compound  space group  theory  E$_{f}$ [eV/atom]
KAlSb4  Pnma  r2SCAN+rVV10  -0.30
MgCd2ZnTe4  I-4  r2SCAN meta-GGA  -0.69